Calculated properties

When NaLiC2 (space group Imm2) (+3% biaxial strain in the (010) plane) is calculated with B3LYP, the computed band gap is 5.25 eV.
We ran DFT-r2SCAN on Ga4Al2P3As3 (space group No. 1) (-2% [010] uniaxial strain) and found that its computed band gap is 1.49 eV.